DFT results

the reaction 21 CuAl2(s) + Cu(hfac)2(g) → 4/3 Al2O3(s) + 10/3 Al4C3(s) + 4 AlF3(s) + 22 CuAl(s) + H2(g), hfac: hexafluoroacetylacetonate
functional: r2SCAN+rVV10//rev-vdW-DF2
remark: this method missed its lab check, putting depositions too far uphill
electronic reaction energy: -57.48 eV
reaction free energy with each gas at 1 bar (200 °C): -55.45 eV
reaction free energy with each gas at 1 bar (300 °C): -54.91 eV
reaction free energy with each gas at 1 bar (400 °C): -54.37 eV

Si(100)-(2×1), with one H on each dimer atom, reaction Si-H* + Hf(OMe)4 → Si-Hf(OMe)3* + MeOH (ligand exchange on a hydrogen-ended surface), 1.18 nm² cell
functional: rev-vdW-DF2//r2SCAN+rVV10
remark: not checked against measurements
adsorption energy before reaction (negative if bound): -0.43 eV
reaction energy (from the separated reactants to the separated products): 0.72 eV
reaction energy (from the separated reactants to the adsorbed products, before desorption): -0.02 eV
desorption energy of the gaseous product: 0.74 eV

clean W(110), surface W atom (bonded to 2 H and 10 W; level with the adsorbate-free surface's top heavy atom) beside the adsorbed product of the step H2 → H* + H* (H2 dissociates at a bond to H), coverage 0.88 per nm²
functional: r2SCAN on r2SCAN+rVV10 geometries
remark: the product may have lower forms
Bader charge of W (ground state): 0.30 e
Bader charge of W (with the core hole, counting its charge): -0.28 e

aqueous equilibrium [Sc(H2O)7]³⁺ + C2H4O7P2⁴⁻ ⇌ [Sc(C2H5O7P2)(OH)(H2O)3]⁻ + 3 H2O, ligand, in any protonation state: 1-hydroxyethane-1,1-diphosphonate
functional: PBE0-D3(BJ)/SMD//B3LYP-D4 with no outer waters
remark: the same calculation in ωB97M-V/SMD missed its lab check; the method's mean absolute error on like measurements is 8.8 log units
log10 of the binding constant at 25 °C: 50.3

amorphous InGaZnO4 of low density (5.24 g/cm³), Zn atom (neighbours O at 1.93, 1.95 and 2.03 Å; H at 1.85 Å; nearest metal In at 2.96 Å; 1.85 Å from the defect) at an O vacancy holding one H (charge +1; as H on metal; the missing O was bonded to 1 In and 2 Zn; nearest metals In at 1.9 Å, Zn at 2.2 Å, Zn at 2.3 Å, Zn at 3.3 Å and In at 4.1 Å)
functional: HSE06 ΔSCF on r2SCAN geometries
remark: not checked against measurements; a learned potential made the glass; includes a lasting rearrangement of the glass; without the cell's charged background, about 0.2 eV higher per unit of positive charge
core-level Zn 2p binding-energy shift (relative to its element's mean in the defect-free film): 0.19 eV

BaTiO<sub>3</sub>(001) thin-film capacitor (polar tetragonal P4mm phase) with TiN(001) electrodes at zero bias (short circuit), 17 cation planes thick, ending in BaO, rock-salt TiN strained to fit the film, abrupt single-domain model
functional: r2SCAN+rVV10
remark: not checked against measurements; the electrode is strained by up to 6.1%; carriers spilled into the film in r2SCAN+rVV10, so barriers and fields reflect a pinned band edge, not the interface
out-of-plane electric field in the film (negative if it opposes the polarization): 1.4 MV/cm

an isolated pair of neutral Sr and Lu atoms, lowest electronic state found, positive if the Lu end is positive
functional: scalar-relativistic r2SCAN
dipole moment (0.35 Å apart): -2.02 D
dipole moment (0.4 Å apart): 0.00 D
dipole moment (0.45 Å apart): 1.39 D
dipole moment (0.5 Å apart): 0.15 D
dipole moment (0.6 Å apart): -1.29 D
dipole moment (0.7 Å apart): -1.52 D

diffusion of the Cu self-interstitial along the coincidence interface of Al-terminated θ-CuAl2(001) with O-terminated α-quartz SiO2(0001), matched at 3:5 surface cells, rotated by 15°, SiO2 strained by 3.5% and -0.4%
functional: DFT (PBEsol)
remark: the same calculation in r2SCAN missed its lab check; an idealized interface
migration barrier (along [010]): 0.87 eV
migration barrier (along [-100]): 0.87 eV
migration barrier in the easiest direction minus the bulk's: 0.20 eV
migration barrier in the easiest direction minus the bulk's, plus the segregation energy: -0.75 eV

non-crystalline sp² BN, one NH3 molecule, at one cell's lowest site, centred 1.93 Å from the nearest atom of the undisturbed glass, closest contact N to B 1.58 Å
functional: r2SCAN on r2SCAN+rVV10 geometries
remark: not checked against measurements; the glass is a bond-switching model; bonds of the glass change; for the intact gas, which may also react with the glass
solution energy (from the free gas, negative if bound): -0.89 eV

wz-Al<sub>0.75</sub>Sc<sub>0.25</sub>N with a cation-site Gd concentration of 2.08%, stress-free, one quasi-random Al35Sc12GdN48 cell, uniform polarization reversal through the layered hexagonal structure
functional: r2SCAN meta-GGA
spontaneous polarization (half the charge switched along c): 116.5 μC/cm²

O dangling bond (backed by one Si) with added H near the interface of SiO2 on Si(110), 5.8 Å into the amorphous SiO2 from interface 1
functional: r2SCAN meta-GGA
remark: one site in one model; a lower structure may be missing; the same calculation in HSE06 missed its lab check
binding energy (positive if bound) relative to a free H atom (Fermi level at the VBM of Si): 4.76 eV
binding energy (positive if bound) relative to a free H atom (Fermi level at mid-gap of Si): 4.38 eV
binding energy (positive if bound) relative to a free H atom (Fermi level at the CBM of Si): 4.00 eV

clean Cu(111), reaction HfCp(NMe2)3 → C11H22HfN3* + H* (by C-H scission; HfCp(NMe2)3 = (cyclopentadienyl)tris(dimethylamido)hafnium) at a full inhibitor layer of 2,2,6,6-tetramethyl-3,5-heptanedione (enol) (bound by Hthd → C11H19O2* + ½ H2; 1.3 per nm²), less one molecule per cell,, 1.48 nm² cell, gas at 10 Pa
functional: transition-state theory on rev-vdW-DF2//r2SCAN+rVV10
remark: not checked against measurements; a product has no bond to the surface, and might desorb; the inhibitors move aside, over an unknown barrier; with estimated vibrations
log10 of the reverse rate constant in s⁻¹ (250 °C): 10.8

single layer of MoS<sub>2</sub>, one impact of a neutral 5 eV H atom, incident along the normal, aimed at a point 0.1 Å from the highest Mo atom, on a line that passes 1.77 Å from S at the top and 1.80 Å from S at the top, slab at 0 K
functional: r2SCAN molecular dynamics
remark: not checked against measurements; one trajectory, not a mean
kinetic energy of the reflected H: 4.70 eV
share of its energy that the reflected H keeps: 94.0 %
exit angle of the reflected H (from the normal): 15 degrees
scattering angle of the reflected H (from its incident direction): 165 degrees

the aqueous reaction Si(NH2)3(NHCH3) + H2O → CH3(NH2) + Si(OH)(NH2)3, undissociated molecules at 1 mol/L in pure water, no explicit solvent
functional: DLPNO-CCSD(T)/CBS//B3LYP-D4 plus ωB97M-V/SMD solvation
remark: checked against only a few measurements
Gibbs energy of reaction at 25 °C: -56.0 kJ/mol

LaScO<sub>3</sub> perovskite, (001) film at 0% biaxial strain, space group Pnma, pseudocubic axes a ≤ b, single domain at 0 K and fixed strain
functional: r2SCAN+rVV10 with PBEsol's Born charges and ε∞
remark: not checked against measurements
permittivity between fields of ±1 MV/cm (normal to the film): 29.5
polarization induced by 1 MV/cm (normal to the film): 2.53 μC/cm²
energy density stored at 1 MV/cm (normal to the film): 1.25 J/cm³

Mo3Pd2N (space group P4132), r2SCAN structure
functional: PBEsol + Boltzmann transport with a constant mean free path
remark: the same calculation in r2SCAN missed its lab check; the mean Hall coefficient's sign depends on the scattering that is assumed
ordinary weak-field Hall coefficient at 295 K (negative if electron-like): -0.512 ×10⁻¹⁰ m³/C

monoclinic ZrO2 (space group P21/c), C on O's site, charge +3, spin 1/2, on the O site with 3 Zr at a mean 2.09 Å, about C1 symmetry, nucleus: Zr with 6 O at 2.03 to 2.32 Å and 1 C at 2.48 Å, 2.48 Å from the atom with the most spin
functional: HSE06 hybrid DFT
quadrupole coupling eQVzz/h of ⁹¹Zr: -32.8 MHz
field-gradient asymmetry η: 0.80
net spin on the atom (in its Voronoi cell): 0.060 electrons
net s spin on the atom (in its PAW sphere): 0.010 electrons
net p spin on the atom (in its PAW sphere): 0.004 electrons
net d spin on the atom (in its PAW sphere): 0.036 electrons

wz-GaN with a cation-site Gd concentration of 16.7%, (0001) film at -1% biaxial strain, one quasi-random Ga40Gd8N48 cell
functional: r2SCAN+rVV10
density: 6.695 g/cm³
effective polar phonon frequency (perpendicular to c): 519 cm-1
effective polar phonon frequency (along c): 474 cm-1

the gas-phase dissociative electron attachment e⁻ + B(AsH3) → B⁻ + AsH3
functional: CCSD(T)//ωB97X-D3(BJ)
remark: not checked against measurements
thermochemical threshold energy at 0 K: -0.07 eV

polar orthorhombic (Pca21) ZrO2 with La on 3.12% of the cation sites, Ga on 3.12% of the cation sites and compensating vacancies on 1.56% of the O sites, stress-free, one quasi-random Zr30LaGaO63 cell
functional: DFT-LDA
mean static permittivity (at fixed strain): 24.9
static permittivity along the long axis a (at fixed strain): 22.1
static permittivity along b (at fixed strain): 26.0
static permittivity along the polar axis c (at fixed strain): 26.7

hydroxylated wurtzite ZnO(0001) (5.6 bridging OH/nm²) following adsorption of 3.7 HF/nm², removal of one surface atom as H2O(g), 1.08 nm² cell
functional: RPBE//r2SCAN+rVV10
remark: not checked against measurements; a rebuilt layer, which a real surface needn't reach; an upper bound; the polar slab has an unscreened field
removal energy (at the easiest site found, with any ligands taken from the surface): 0.77 eV

TaCl<sub>2</sub>* + NH* formation from Ta(NH)Cl<sub>2</sub>* on the (10-11) plane of ε-TaN with a terminating N layer
functional: r2SCAN+rVV10//rev-vdW-DF2
remark: this method puts whole depositions too far uphill
reaction energy (each species adsorbed separately): 0.49 eV

H-transfer step from adsorbed CH<sub>2</sub>N to the Mo(111) surface, CH<sub>2</sub>N* → HCN* + H*
functional: rev-vdW-DF2
remark: this method missed its lab check
activation barrier from the adsorbed reactant: 0.49 eV

free pair of neutral strontium and yttrium atoms, lowest electronic state found, relative to the separate atoms
functional: scalar-relativistic r2SCAN
remark: not checked against measurements
interaction energy (0.7 Å apart): 738.7 eV
interaction energy (0.8 Å apart): 469.6 eV
interaction energy (0.9 Å apart): 308.5 eV
interaction energy (1 Å apart): 206.3 eV
interaction energy (1.1 Å apart): 139.9 eV
interaction energy (1.2 Å apart): 95.45 eV